Computed values

HSE run on CrSnF4 (C2/c) finished: computed band gap = 2.86 eV
r²SCAN shifted to the HSE06 gap run on TlSrRhF₆ (#74) finished: refractive index at 589 nm (along a) = 1.73, refractive index at 589 nm (along b) = 1.69, refractive index at 589 nm (along c) = 1.69
r²SCAN+rVV10 run on CdInPS (#160) finished: mean Bader charge (Cd) = 0.84 e, mean Bader charge (In) = 1.05 e, mean Bader charge (P) = -0.94 e, mean Bader charge (S) = -0.96 e
r²SCAN + spin-orbit coupling run on Cs₂MgCd₂Se₄ (#12) finished: r2SCAN gap with the coupling = 2.15 eV
r²SCAN run on Y₂TiIr₃Si₄ (#115) finished: plasma frequency = 3.95 eV, rms Fermi velocity = 3.98 ×10⁵ m/s, resistivity times mean free path = 13.7 ×10⁻¹⁶ Ω m², lowest plasma frequency = 2.49 eV, highest plasma frequency = 4.50 eV, resistivity times mean free path along best axis = 11.2 ×10⁻¹⁶ Ω m²
r²SCAN run on Er2Mg3Ru (P4/mmm) (remark: metallic, and in good metals electrons carry most of the heat) finished: electronic thermal conductivity by Wiedemann Franz at 300 K = 77 W/(m K), bulk over shear modulus = 1.61, longitudinal sound speed = 4.03 km/s, transverse sound speed = 2.35 km/s, mean sound speed = 2.61 km/s, Debye temperature = 273 K, minimum lattice thermal conductivity = 0.60 W/(m K)
r²SCAN run on BaPd3O4 (Pm-3n) finished: plasma frequency = 0.95 eV, rms Fermi velocity = 1.71 ×10⁵ m/s, resistivity times mean free path = 108 ×10⁻¹⁶ Ω m²
r²SCAN+U run on LuMnF₅ (#15) finished: net moment = 0.00 μB per atom
r²SCAN run on SnTa2O6 (C2/m) finished: elastic constant (C44) = 40.4 GPa, elastic constant (C55) = 53.9 GPa, elastic constant (C66) = 46.9 GPa, elastic constant (C15) = 24.8 GPa, elastic constant (C25) = 10.7 GPa, elastic constant (C35) = 7.2 GPa
r²SCAN shifted to the HSE06 gap + spin-orbit coupling run on Bi2InGaO6 (P21/c) finished: refractive index at 589 nm (along b) = 2.54, refractive index at 589 nm (at 4° from c) = 2.58, refractive index at 589 nm (nearly perpendicular to the bc plane) = 2.60
r²SCAN+rVV10 run on La₃P₂Se (#164) finished: interband ε2 (0.5 eV) = 27, interband ε2 (0.75 eV) = 4.2, interband ε2 (1 eV) = 1.3, interband ε2 (1.25 eV) = 0.58, interband ε2 (1.5 eV) = 0.31, interband ε2 (2 eV) = 2.3
r²SCAN run on Sr₂Rh₃PtGa₄ (#115) finished: absorption of a small sphere in water (400 to 700 nm) = 21 μm²/μm³, absorption of a small sphere in water (700 to 1350 nm) = 4.7 μm²/μm³
r²SCAN + spin-orbit coupling run on KIF₄ (potassium tetrafluoroiodate(III)) (#140) finished: valence spin splitting = 0.00 meV, valence spin splitting coefficient α = 0.00 eV Å, conduction spin splitting = 0.00 meV, conduction spin splitting coefficient α = 0.00 eV Å
r²SCAN run on EuGe2 (Cmmm) finished: energy of formation = -0.56 eV per atom
r²SCAN+rVV10 shifted to the HSE06 gap run on C26H26Br2O2P2 (P-1) finished: refractive index at 589 nm (at 26° from c) = 1.70, refractive index at 589 nm (at 34° from a) = 1.83, refractive index at 589 nm (at 11° from b) = 1.94
r²SCAN+rVV10 run on CsPuHBr6 (P1) finished: nearest neighbours (H–Br) = 1.54 Å, nearest neighbours (Pu–Br) = 2.69 Å, nearest neighbours (Cs–Br) = 3.65 Å